Simulation summary

SrAcTi₂O₆ in #225
functional: r²SCAN+U
bulk modulus B0: 188 GPa

Cs₂CrO₄ in #164
functional: r2SCAN meta-GGA
magnetic moment per atom: 0.00 μ_B/atom

Zr₂Ni₂AlSb in #160
functional: r2SCAN meta-GGA
crystallographic density Dx: 6.82 g/cm^3
ΔE vs. competing phases: -61 meV atom⁻¹
E_coh per atom: 5.23 eV/atom

CrF4 in C2/c
functional: r²SCAN+rVV10
formation enthalpy: -2.70 eV/atom
expt.: CrF4 (phase not stated): formation enthalpy = -1199.5 kJ/mol (298 K)

Cs₂SiTe₃ in #12
functional: DFT (PBE)
magnetic moment per atom: 0.00 μ_B/atom

He₂MoS₂ in #156
functional: HSE06 hybrid DFT
computed band gap: 2.16 eV

Sr2TiGeO6 in P4/mmm
functional: r2SCAN meta-GGA
magnetic moment per atom: 0.00 μ_B/atom

Y₁₁Sc₂Ni₆ in #8
functional: r2SCAN meta-GGA
average volume per atom: 24.6 A^3/atom

TlHfF₅ in #63
functional: r2SCAN meta-GGA
formation enthalpy: -3.40 eV/atom

Ni₃S₂ in #63
functional: r2SCAN meta-GGA
crystallographic density Dx: 6.64 g/cm^3
expt.: Ni3S2 (hexagonal, R32): density = 5.87 g/cm³ (298 K)

SrHfO₃ in #167
functional: PBE0
magnetic moment per atom: 0.00 μ_B/atom

PbAc₂MnO₆ in #225
functional: r²SCAN+U
site magnetic moment (max.): 3.82 Bohr magnetons
μ0M: 0.00 T
absolute spin polarisation at the Fermi level: 0.0 %
E(lowest non-FM order) − E(FM): -139.9 meV per magnetic atom